Simulation summary

| crystal | space group | system | functional | hole effective mass m_h* harmonically averaged over directions [m0] | E_strain [meV per atom] | ⟨σ_∥⟩ (tension positive) [GPa] |
|---|---|---|---|---|---|---|
| In3Al2B3P8 | P222 | +2% biaxial strain in the (010) plane, other dimensions held | MS-B86bl | 0.268 | 9.738 | 4.109 |